Crystal & Space group & System & Method & Remark & ⁹¹Zr quadrupole coupling constant C$_Q$ [MHz] \\
\hline
monoclinic ZrO$_2$ & - & complex formed by Cl substituting for O and Sc substituting for Zr, charge -1, spin 1/2, on the O site with 3 Zr at a mean 2.09 Å, about C1 symmetry, nucleus: Zr with 7 O at 2.07 to 2.28 Å, 3.14 Å from the atom with the most spin & DD-PBE0 on HSE06 geometries & not checked against measurements & -9.33 \\
HfZrO$_4$ & Pc & Rh substituting for Hf, polar orthorhombic phase, Hf and Zr in alternate (001) planes, charge 0, spin 1/2, about C1 symmetry, nucleus: Zr with 7 O at 2.08 to 2.30 Å, 3.65 Å from the atom with the most spin & PBEsol on HSE06 geometries & not checked against measurements & 25.9 \\